Relaxed structures from a DFT study of Li on Al's site next to a vacancy of N in AlN (P63mc)

They can include metastable forms, forms that only their symmetry keeps from distorting, and reference structures, such as a clean host or a free molecule. Many lattices were held, and may come from another functional. Learned potentials proposed many of the starting structures, and made any amorphous part.

A supercell with the defect (79 Al, 1 Li and 79 N atoms, charge +2, net moment 1 μB), relaxed in HSE06:
159
Lattice="-12.4285 0 0 6.2142 -5.3817 9.9579 -1.5536 13.4542 0" pbc="T T T"
Al -9.315 1.808 0.019
Al -6.223 1.782 0.002
Al -10.863 4.487 0.011
Al -7.784 4.475 0.019
Al -12.419 7.171 0.006
Al -6.241 7.182 -0.001
Al -9.311 12.552 0.001
Al -3.127 12.585 0
Al -3.121 6.757 0.125
Al -1.203 10.09 0.124
N -10.883 -0.905 1.889
N -7.773 -0.902 1.9
N -4.668 -0.886 1.9
N -1.544 -0.88 1.903
N -9.325 1.801 1.942
N -6.216 1.795 1.902
N -3.108 1.8 1.896
N 0 1.8 1.894
N -10.869 4.485 1.931
N -7.781 4.476 1.943
N -4.659 4.494 1.89
N -1.558 4.496 1.882
N -9.325 7.183 1.893
N -6.218 7.162 1.902
N -3.108 7.176 1.89
N -0.009 7.182 1.895
N -10.891 9.867 1.889
N -7.781 9.869 1.897
N -1.559 9.867 1.889
N -4.657 9.867 2.112
Al -10.89 0.894 2.482
Al -7.757 0.887 2.48
Al -4.662 0.904 2.486
Al -1.555 0.915 2.489
Al -9.328 3.587 2.53
Al -6.208 3.58 2.482
Al -3.108 3.586 2.487
Al -0.008 3.585 2.479
Al -10.871 6.293 2.478
Al -7.78 6.286 2.479
Al -4.698 6.269 2.522
Al -1.523 6.265 2.52
Al -6.273 8.943 2.487
Al -3.068 8.947 2.524
Al -9.327 8.976 2.487
Al 0.024 8.955 2.521
Al -10.875 11.664 2.491
Al -7.767 11.662 2.484
Al -4.663 11.732 2.488
Al -1.568 11.699 2.522
N -9.327 -1.793 4.39
N -6.21 -1.795 4.387
N -3.104 -1.789 4.388
N -0.008 -1.801 4.398
N -7.752 0.882 4.382
N -4.657 0.898 4.389
N -1.557 0.898 4.387
N 1.532 0.877 4.378
N -6.192 3.585 4.381
N -3.106 3.589 4.384
N -0.025 3.586 4.37
N -7.764 6.306 4.378
N -4.657 6.282 4.4
N -1.556 6.283 4.395
N 1.542 6.309 4.371
N -9.327 8.979 4.384
N -6.212 8.975 4.387
N -3.1 8.963 4.395
N -0.008 8.979 4.395
N -9.328 3.592 4.547
Al -9.325 1.7 4.918
Al -7.691 4.535 4.918
Al 1.459 4.542 4.935
Al -7.761 -0.915 4.975
Al -4.664 -0.894 4.978
Al -1.557 -0.889 4.989
Al 1.546 -0.913 4.987
Al -6.203 1.787 4.972
Al -3.106 1.793 4.981
Al -0.014 1.793 4.978
Al -4.643 4.482 4.984
Al -1.567 4.483 4.991
Al -9.327 7.192 4.976
Al -6.208 7.191 4.985
Al -3.105 7.17 5.006
Al -0.007 7.19 4.999
Al -7.772 9.872 4.977
Al -4.661 9.875 4.98
Al -1.553 9.87 5.006
Al 1.555 9.87 4.989
Al 3.095 3.595 6.767
N -6.211 -3.587 6.875
N -3.102 -3.585 6.876
N -0.005 -3.591 6.891
N 3.106 -3.589 6.883
N -7.767 -0.9 6.88
N -4.657 -0.895 6.878
N -1.557 -0.897 6.882
N 1.548 -0.903 6.884
N -6.216 1.796 6.879
N -3.106 1.793 6.882
N 0.001 1.791 6.871
N 3.104 1.769 6.853
N -7.748 4.5 6.853
N -4.659 4.485 6.881
N -1.553 4.487 6.876
N 1.523 4.505 6.856
N -9.318 7.178 6.867
N -6.211 7.181 6.881
N -3.106 7.177 6.891
N -0.002 7.178 6.881
Al -7.761 0.891 7.438
Al 1.535 0.891 7.446
Al -6.206 3.585 7.441
Al -7.773 6.299 7.444
Al -6.205 -1.795 7.459
Al -3.106 -1.792 7.474
Al -0.013 -1.798 7.472
Al 3.105 -1.799 7.463
Al -4.654 0.894 7.467
Al -1.554 0.895 7.477
Al -3.097 3.586 7.467
Al -0.009 3.579 7.506
Al -4.658 6.281 7.467
Al -1.547 6.277 7.479
Al 1.557 6.297 7.508
Al -6.209 8.982 7.463
Al -3.111 8.97 7.483
Al -0.001 8.968 7.481
Al 3.109 8.973 7.47
N -4.649 -4.459 9.369
N -1.566 -4.487 9.384
N 1.543 -4.465 9.374
N 4.679 -4.457 9.367
N -6.192 -1.789 9.365
N -3.111 -1.794 9.381
N -0.027 -1.806 9.376
N 3.106 -1.784 9.369
N -4.668 0.899 9.375
N -1.563 0.867 9.38
N 1.532 0.869 9.354
N 4.668 0.893 9.351
N -0.072 3.518 9.357
N -6.211 3.585 9.352
N -3.109 3.58 9.362
N -7.756 6.315 9.353
N -4.668 6.276 9.371
N -1.551 6.277 9.375
N 1.574 6.388 9.359
Al 4.689 -0.95 9.945
Al -3.101 1.792 9.95
Al -1.536 4.472 9.946
Li 1.331 4.62 9.887
Al 0.015 7.181 9.948
Al -6.207 -3.58 9.954
Al 3.107 -3.595 9.953
Al 1.517 -0.957 9.95
Al -4.603 4.488 9.952
Al -6.18 7.235 9.95
